DFT results

1. Ag₂CdSiSe₃S (space group Pc, monoclinic): r²SCAN+rVV10 bulk modulus 54 GPa